{"formula": "SnP₂O₆F₂", "sg": "P-3, no. 147", "xc": "r²SCAN+rVV10", "in-plane (ab) hole effective mass [m_e]": 3.4}
{"formula": "ordered Sr₀.₅Ca₀.₅HfO₃", "sg": "Pmc2₁, no. 26", "xc": "r2SCAN", "effective mass of electrons along the crystallographic a axis [m_e]": 0.66, "effective electron mass in the c direction [m_e]": 0.95, "electron effective mass along the b axis [m_e]": 1.1}
{"formula": "Na4NpO5", "sg": "I4/m", "xc": "HSE06", "computed VBM–CBM gap [eV]": 4.2}
{"formula": "Zr-Cu-Au-In compound ZrCuAuIn", "sg": "F-43m, no. 216", "xc": "r2SCAN", "lightness (L*)": 74, "a*": -1, "yellowness (b*)": -2, "CIELAB chroma": 2}
{"formula": "Ba-Mg-Ag compound Ba₃Mg₂Ag₇", "sg": "R-3m, no. 166", "xc": "r2SCAN", "formation enthalpy [eV atom⁻¹]": -0.2}
{"formula": "Mg2Ir5InSi2", "sg": "P4/mbm", "xc": "r2SCAN", "computed E_g^SOC [eV]": 0.00}
{"formula": "yttrium scandium aluminum nitride Y₂ScAlN", "sg": "P4/mmm, no. 123", "xc": "r2SCAN", "ε_2 at 3 eV excluding the intraband (Drude) term": 12, "ε_2 at 5 eV excluding the intraband (Drude) term": 5.6}
{"formula": "magnesium bismuth antimonide Mg₃BiSb", "sg": "P-1, no. 2", "xc": "r²SCAN+rVV10", "bulk/shear modulus ratio": 2.76, "speed of sound (longitudinal) [km/s]": 3.36, "transverse sound velocity [km/s]": 1.66, "Debye sound velocity v_D [km/s]": 1.87, "θ_D [K]": 178, "κ_min [W/(m·K)]": 0.38}
{"formula": "lanthanum palladium iodide La₂PdI₂", "sg": "R-3m, no. 166", "xc": "HSE06", "computed E_g^SOC [eV]": 0.00}
{"formula": "iron gallium germanide Fe₈GaGe₂", "sg": "Immm, no. 71", "xc": "r2SCAN", "bare plasma frequency ω_pl [eV]": 4.39, "root-mean-square Fermi velocity [×10⁵ m/s]": 4.29, "resistivity–mean free path product (ρλ) [×10⁻¹⁶ Ω m²]": 13.4, "minimum plasma frequency [eV]": 4.10, "maximum Drude plasma frequency [eV]": 4.65, "resistivity scaling figure of merit ρλ for the best axis [×10⁻¹⁶ Ω m²]": 11.4}
{"formula": "ordered Ta₀.₅Nb₀.₅Fe", "sg": "P4/mmm, no. 123", "xc": "r2SCAN", "N(E_F) with SOC [per eV per atom]": 0.72, "SOC-corrected cohesive energy [eV atom⁻¹]": 5.77}
{"formula": "Cd₂Ba₂O₂SeS", "sg": "P3m1, no. 156", "xc": "r²SCAN+rVV10 shifted to the HSE06 gap", "n(0)": 2.17, "ε_∞": 4.72, "optical constant n at 589 nm": 2.29, "static electronic birefringence": 0.143, "optical anisotropy Δn (589 nm)": 0.191, "threshold energy for direct absorption of 1 per micrometer [eV]": 2.66}